- Cu2ScAlSe4 (I-42m): PBEsol hole conductivity effective mass (directional harmonic mean) 0.842 m_e, Hill-averaged shear modulus GH 11.91 GPa, VRH-averaged elastic modulus E 33.81 GPa, elastic stiffness constant C11 82.72 GPa, elastic stiffness constant C12 75.61 GPa
- YGa2Cu3O6 (C2/m): r²SCAN (remark: doubtful) hole conductivity effective mass (directional harmonic mean) 2.627 m_e
- BeZnTe2 (Pmn21): vdW-DF2 hole conductivity effective mass (directional harmonic mean) 0.278 m_e, Hill-averaged shear modulus GH 26.14 GPa, VRH-averaged elastic modulus E 64.91 GPa, Hill-averaged Poisson ratio 0.241, longitudinal sound velocity vl (polycrystalline) 3.956 km s⁻¹
- NaCd2GaO4 (I-42m): PBEsol hole conductivity effective mass (directional harmonic mean) 0.584 m_e, Hill-averaged shear modulus GH 20.93 GPa, VRH-averaged elastic modulus E 57.87 GPa, elastic stiffness constant C11 131.9 GPa, elastic stiffness constant C12 78.27 GPa, elastic stiffness constant C13 82.69 GPa